Computed values

Task: estimate the r²SCAN result for Cu3AgCd2Si2Se4Te4 (C2).
Answer: ⟨d⟩ from the Se site to its 4 NNs 2.513 angstrom

Q: What does HSE give for triclinic SnSbF5 (P1)?
A: The calculated minimum direct band gap is 4.906 eV.

Task: estimate the OFR2 result for cubic Ti3Sn (Pm-3m) (shear strain of +3.38% between the [110] and [001] directions) (remark: doubtful).
Answer: avg. Fermi velocity vF 1.845 10⁵ m/s

Task: estimate the r²SCAN result for trigonal ScPbIO6 (P312).
Answer: reciprocal of the direction-averaged inverse hole effective mass 0.684 m₀, Voigt–Reuss–Hill shear modulus 38.92 GPa, Young's modulus E in the Hill approximation 102.8 GPa, stiffness matrix element C11 197.0 GPa and stiffness matrix element C12 110.5 GPa

Task: estimate the GGA-PBEsol result for tetragonal Ag2MgCl2I2 (I4/mmm) (under 1.5 GPa).
Answer: calculated minimum direct band gap 1.931 eV

Q: What does r²SCAN give for AuCu (Pm-3m) (on the lattice of PdCu)?
A: The stiffness matrix element C44 is 115.9 GPa and the VRH Poisson's ratio is 0.429.

Task: estimate the GGA-PBEsol result for monoclinic HfSn3O8 (P2) (under 3 GPa).
Answer: V/N 12 Å^3/atom

Q: What does r2SCAN+rVV10 give for Hf2ZrGeO8 (Cmmm)?
A: The calculated band gap is 3.0 eV.

Q: What does SevenNet-l3i5 (machine-learned potential) give for tetragonal CrPt3 (I4/mmm) (remark: without LO-TO splitting)?
A: The top zone-centre optical mode is 241 cm⁻¹.

Q: What does M06-SX give for orthorhombic AuSbS2 (Pnma)?
A: The absorption edge at α = 10 μm⁻¹ is 2.309 eV, the spectral reflectance at 589 nm is 37.28 %, the refractive index n (λ = 589 nm) is 4.129, the k at 589 nm is 0.163, the refractive index n (λ = 193 nm) is 2.004 and the k at 193 nm is 1.975.

Q: What does GGA-PBEsol give for PbCdSe2 (Pmc21)?
A: The calculated band gap is 1.0 eV.

Q: What does r²SCAN give for Sc2In2BN5 (R3m)?
A: The ρ is 6.173 g/cm³, the average nearest-neighbour interatomic distance is 2.182 angstrom, the length of lattice vector a is 3.137 angstrom, the c is 37.92 angstrom and the ⟨d⟩ from the B site to its 6 NNs is 2.042 angstrom.